First-principles data

Task: estimate the ωB97M-V//PBE0-D3(BJ) result for the gas-phase reaction AlMe2Cl(OMe2) → AlMe2Cl + Me2O (remark: this method missed its lab check).
Answer: bond dissociation enthalpy at 298 K 101.2 kJ/mol, ΔG (298 K, 1 bar) 50 kJ/mol, ΔG (500 K, 1 bar) 16 kJ/mol and ΔG (700 K, 1 bar) -16 kJ/mol